First-principles data

OH-terminated amorphous SiO$_{2}$ (4.1 OH nm⁻²), reaction O-H* + Ru(PhEt)(Et-chd) → O-Ru(PhEt)(Et-chd·H)* (Ru(PhEt)(Et-chd) = (1-ethyl-1,4-cyclohexadiene)(ethylbenzene)ruthenium) at a full inhibitor layer of acetic acid (bound by AcOH + OH* → C2H3O2* + H2O; 3.4 per nm²), less one molecule per cell,, surface cell area 1.45 nm²
functional: r2SCAN+rVV10
remark: a spectator ligand has slipped on or left its metal; an unconfirmed saddle; one patch of a glass that a learned potential made; the slab has a lower form
d(H–C) of the reacting pair at the TS: 1.30 Å
d(Ru–O) of the reacting pair at the TS: 2.83 Å
d(O–H) of the reacting pair at the TS: 1.45 Å
d(Ru–C) of the reacting pair at the TS: 2.20 Å

a-Si$_{3}$N$_{4}$ with 4.3 NH$_{2}$/nm² and 4.3 NH/nm², reaction N-H* + Ru(tmm)(CO)3 → N-Ru(CO)3(tmm·H)* (Ru(tmm)(CO)3 = tricarbonyl(trimethylenemethane)ruthenium) at a full inhibitor layer of 1,2,4-triazole (bound by triazole + NH2* → C2H2N3* + NH3; 3.4 per nm²), less one molecule per cell,, surface cell area 1.16 nm²
functional: r2SCAN+rVV10
remark: one patch of a glass that a learned potential made; the slab has a lower form
d(H–C) of the reacting pair at the TS: 1.40 Å
d(Ru–N) of the reacting pair at the TS: 2.35 Å
d(N–H) of the reacting pair at the TS: 1.29 Å
d(Ru–C) of the reacting pair at the TS: 3.27 Å